DFT results

[ωB97M-V//PBE0-D3(BJ)] gaseous WO2Br: ground-state spin multiplicity (2S+1) = 2
[ωB97M-V//PBE0-D3(BJ)] gaseous Cu(hfac)2(NH2Me), hfac: hexafluoroacetylacetonato: ground-state spin multiplicity (2S+1) = 2
[ωB97M-V//ωB97X-D3(BJ)] gaseous SiFI, name: fluoroiodosilylene: multiplicity of the electronic ground state = 1
[ωB97M-V//ωB97X-D3(BJ)] gaseous GaO⁺, cation of: gallium monoxide: multiplicity of the electronic ground state = 3